{"formula": "amorphous InGaZnO4", "case": "O atom (bonded to 1 In, 1 Ga and 2 Zn; 3.16 Å from the defect) at an O vacancy holding one H (charge -1; as H on metal; the missing O was bonded to 1 In and 2 Zn; nearest metals Zn at 1.9 Å, In at 2.2 Å, Zn at 2.4 Å, Ga at 3.0 Å and Zn at 3.5 Å)", "xc": "LAK on r2SCAN geometries", "remark": "such values missed their lab check; a learned potential made the glass; metals trap two of the electrons, and in HSE06 such forms are almost never as stable as charge +1", "¹⁷O quadrupolar coupling constant C_Q [MHz]": -2.50}
{"formula": "non-crystalline In–Ga–Zn oxide with [In]:[Ga]:[Zn] = 5:1:3", "case": "O atom (bonded to 3 In and 1 Zn; 2.40 Å from the defect) at an O vacancy (charge +2; the missing O was bonded to 3 In; nearest metals In at 2.3 Å, In at 2.6 Å, In at 2.6 Å, Zn at 2.9 Å and In at 2.9 Å)", "xc": "HSE06 on r2SCAN geometries", "remark": "such values missed their lab check; a learned potential made the glass", "¹⁷O quadrupolar coupling constant C_Q [MHz]": 2.03}
{"formula": "non-crystalline In–Ga–Zn oxide with [In]:[Ga]:[Zn] = 4:2:3", "case": "O atom (bonded to 1 In, 1 Ga and 1 Zn at 1.80 to 2.14 Å), defect-free, quenched sample 1", "xc": "HSE06 on r2SCAN geometries", "remark": "such values missed their lab check; a learned potential made the glass", "¹⁷O quadrupolar coupling constant C_Q [MHz]": -3.54}
{"formula": "amorphous In-Ga-Zn oxide (In:Ga:Zn = 2:1:3)", "case": "O atom (bonded to 3 In and 1 Ga; to 2 In and 1 Ga without the defect; 2.34 Å from the defect) at an O vacancy holding two H (charge +2; as one H on metal and a hydroxyl; the missing O was bonded to 1 In and 3 Zn; nearest metals Zn at 1.7 Å, Zn at 2.2 Å, Zn at 2.2 Å, In at 2.5 Å and Zn at 3.0 Å)", "xc": "LAK on r2SCAN geometries", "remark": "such values missed their lab check; a learned potential made the glass", "¹⁷O quadrupolar coupling constant C_Q [MHz]": 2.59}
{"formula": "amorphous In-Ga-Zn oxide (In:Ga:Zn = 1:1:4)", "case": "O atom (bonded to 1 Ga and 3 Zn at 1.85 to 2.10 Å) (the lower in coupling of 2 such), defect-free, quenched sample 1", "xc": "HSE06 on r2SCAN geometries", "remark": "such values missed their lab check; a learned potential made the glass", "¹⁷O quadrupolar coupling constant C_Q [MHz]": -2.09}
{"formula": "non-crystalline In–Ga–Zn oxide with [In]:[Ga]:[Zn] = 1:3:6", "case": "O atom (bonded to 1 In, 1 Ga and 2 Zn at 1.88 to 2.25 Å), defect-free, quenched sample 3", "xc": "r2SCAN", "remark": "such values missed their lab check; a learned potential made the glass", "¹⁷O quadrupolar coupling constant C_Q [MHz]": -2.86, "asymmetry η_Q of the quadrupole coupling tensor": 0.82}
{"formula": "non-crystalline In–Ga–Zn oxide with [In]:[Ga]:[Zn] = 2:2:1", "case": "O atom (bonded to 3 In and 1 Ga; 3.96 Å from the defect) at interstitial H (charge -1; as a hydroxyl; nearest metals Zn at 2.5 Å, In at 2.6 Å, In at 2.6 Å, Zn at 2.9 Å and Ga at 3.0 Å)", "xc": "LAK on r2SCAN geometries", "remark": "such values missed their lab check; a learned potential made the glass; metals trap two of the electrons, and in HSE06 such forms are almost never as stable as charge +1; includes a lasting rearrangement of the glass", "¹⁷O quadrupolar coupling constant C_Q [MHz]": 2.35}
{"formula": "amorphous In2O3", "case": "O atom (bonded to 3 In; 3.82 Å from the defect) at an O vacancy (charge 0; the missing O was bonded to 3 In; nearest metals In at 1.7 Å, In at 2.1 Å, In at 2.3 Å, In at 3.3 Å and In at 4.0 Å)", "xc": "LAK on r2SCAN geometries", "remark": "such values missed their lab check; a learned potential made the glass; the structure isn't a minimum in HSE06; it may ionize in a larger cell", "¹⁷O quadrupolar coupling constant C_Q [MHz]": 3.23}
{"formula": "non-crystalline In–Ga–Zn oxide with [In]:[Ga]:[Zn] = 2:1:2", "case": "O atom (bonded to 1 In, 1 Ga and 1 Zn; 2.50 Å from the defect) at interstitial H (charge +1; as a hydroxyl; nearest metals Ga at 2.4 Å, In at 2.4 Å, In at 2.7 Å, Zn at 2.8 Å and Zn at 3.0 Å)", "xc": "r2SCAN", "remark": "such values missed their lab check; a learned potential made the glass; the sign means little, as η is near 1", "¹⁷O quadrupolar coupling constant C_Q [MHz]": -4.68, "asymmetry η_Q of the quadrupole coupling tensor": 0.92}
{"formula": "non-crystalline In–Ga–Zn oxide with [In]:[Ga]:[Zn] = 2:1:1", "case": "O atom (bonded to 2 In, 1 Ga and 1 Zn; 3.25 Å from the defect) at an O vacancy holding one H (charge -1; as H on metal; the missing O was bonded to 3 In and 1 Zn; nearest metals Ga at 1.6 Å, In at 1.7 Å, In at 2.4 Å, Zn at 3.0 Å and In at 3.6 Å)", "xc": "HSE06 on r2SCAN geometries", "remark": "such values missed their lab check; a learned potential made the glass; metals trap two of the electrons, and in HSE06 such forms are almost never as stable as charge +1", "¹⁷O quadrupolar coupling constant C_Q [MHz]": -3.84}
{"formula": "amorphous In-Zn oxide (In:Zn = 5:1)", "case": "O atom (bonded to 4 In; 3.89 Å from the defect) at interstitial H (charge -1; as a hydroxyl; nearest metals In at 2.7 Å, In at 2.8 Å, In at 2.8 Å, In at 2.8 Å and In at 2.9 Å)", "xc": "LAK on r2SCAN geometries", "remark": "such values missed their lab check; a learned potential made the glass; metals trap two of the electrons, and in HSE06 such forms are almost never as stable as charge +1; includes a lasting rearrangement of the glass; the sign means little, as η is near 1", "¹⁷O quadrupolar coupling constant C_Q [MHz]": 1.71}
{"formula": "non-crystalline In–Ga–Zn oxide with [In]:[Ga]:[Zn] = 10:1:1", "case": "O atom (bonded to 4 In; 3.28 Å from the defect) at interstitial H (charge +1; as a hydroxyl; nearest metals In at 2.5 Å, In at 2.7 Å, Ga at 2.7 Å, In at 2.8 Å and In at 2.9 Å)", "xc": "HSE06 on r2SCAN geometries", "remark": "such values missed their lab check; a learned potential made the glass; includes a lasting rearrangement of the glass; the sign means little, as η is near 1", "¹⁷O quadrupolar coupling constant C_Q [MHz]": 1.82}
{"formula": "amorphous In-Ga mixed oxide with a molar In-to-Ga ratio of 3:1", "case": "O atom (bonded to 3 In and 1 Ga at 1.83 to 2.55 Å), defect-free, quenched sample 1", "xc": "r2SCAN with semicore states", "remark": "such values missed their lab check; a learned potential made the glass", "¹⁷O quadrupolar coupling constant C_Q [MHz]": 2.09}
{"formula": "non-crystalline In–Ga–Zn oxide with [In]:[Ga]:[Zn] = 4:1:1", "case": "O atom (bonded to 3 In and 1 Zn; 2.64 Å from the defect) at interstitial H (charge -1; as a hydroxyl; nearest metals Zn at 2.3 Å, In at 2.5 Å, In at 2.6 Å, In at 2.6 Å and In at 2.8 Å)", "xc": "LAK on r2SCAN geometries", "remark": "such values missed their lab check; a learned potential made the glass; it may ionize in a larger cell; metals trap two of the electrons, and in HSE06 such forms are almost never as stable as charge +1", "¹⁷O quadrupolar coupling constant C_Q [MHz]": 2.98}
{"formula": "non-crystalline In–Ga–Zn oxide with [In]:[Ga]:[Zn] = 3:1:2", "case": "O atom (bonded to 2 In and 1 Zn at 1.89 to 2.17 Å), defect-free, quenched sample 2", "xc": "HSE06 on r2SCAN geometries", "remark": "such values missed their lab check; a learned potential made the glass", "¹⁷O quadrupolar coupling constant C_Q [MHz]": 5.19}
{"formula": "amorphous In-Ga mixed oxide with a molar In-to-Ga ratio of 1:5", "case": "O atom (bonded to 1 In and 2 Ga at 1.86 to 2.25 Å), defect-free, quenched sample 1", "xc": "HSE06 on r2SCAN geometries", "remark": "such values missed their lab check; a learned potential made the glass", "¹⁷O quadrupolar coupling constant C_Q [MHz]": 4.13}